Simulation summary

W2Se3S (space group Cm), sheet, 1 layer by LDA → calculated lowest direct band-gap energy E_dir 1.616 eV
FeCoP (space group P-62m, hexagonal) by PET-OMat-S (machine-learned potential) → cell volume per atom 10.9 A^3/atom